1. Cs4RbAuO2S [P4/mmm]: DFT-r2SCAN density 4.511 g/cm³, mean distance to the nearest neighbour 2.697 Å, lattice constant a 5.876 Å, lattice constant c 9.361 Å, mean distance from the S site to its 12 nearest neighbours 3.888 Å
2. orthorhombic ordered Hg0.5Mg0.5S0.25Te0.75 [#47]: DFT (LDA) (remark: doubtful: it includes the strain energy of another functional's geometry) formation energy -0.6 eV per atom
3. rhombohedral RbCl [#160]: SOGGA hole mass (harmonic mean over directions) 1.854 m_e
4. Co2Pd3Ni3 [Pmmm]: GAM net magnetic moment 0.9 μB per atom
5. TaS3 [Cmcm]: DFT (LDA) (remark: doubtful: it includes the strain energy of another functional's geometry) formation energy -1.0 eV per atom
6. triclinic C4H8N2O2Se [#2], pressurized to 1.5 GPa: rVV10 hole mass (harmonic mean over directions) 2.834 m_e
7. monoclinic La2Si2O7 [#12]: SevenNet-l3i5+D3(BJ) (machine-learned potential) (remark: without LO-TO splitting) highest zone-center phonon frequency 1014 cm⁻¹
8. trigonal PdCo4Ni [#156], constrained to the PtCo4Pd lattice: DFT-r2SCAN net magnetic moment 1.4 μB per atom